| compound | functional | remark | theoretical Tauc gap [eV] | n (λ = 633 nm) |
|---|---|---|---|---|
| a-Hf$_{0.74}$Ga$_{0.15}$Nb$_{0.11}$O$_{1.98}$ | r²SCAN with HSE06's shift | a learned potential made the glass | 4.47 | 2.081 |